First-principles data

compound  symmetry  case  method  result
AlAsO₄  P-62c, hexagonal  (21-30) slab  r2SCAN+rVV10  surface energy σ 0.09 J/m^2
Ta4CoN2  Cmcm  (130) surface  DFT (r2SCAN)  surface energy σ 2.15 J/m^2
Ga₇Fe₂₁O₄₀  P1, triclinic  -  DFT (r2SCAN)  E_form -1.73 eV per atom
IrNiBa₂O₆  Fm-3m, cubic  -  r2SCAN+U  shear modulus of elasticity 76 GPa; E-modulus 194 GPa
Ge₃Se₄  Pm, monoclinic  -  r2SCAN+rVV10  E_form -0.24 eV per atom
Hf6Nb2Mn11  R-3m  -  DFT (r2SCAN)  shear modulus of elasticity 86 GPa; E-modulus 200 GPa
FeSiO₃  C2/c, monoclinic  -  r2SCAN+U  maximum on-site magnetic moment 3.51 μB; magnetisation μ0M 0.00 T; ferromagnetic stabilization energy relative to the lowest competing magnetic order -1 meV per magnetic atom
CoSbF₆  P-1, triclinic  -  r2SCAN+U+rVV10  mean atomic volume 13.0 Å^3/atom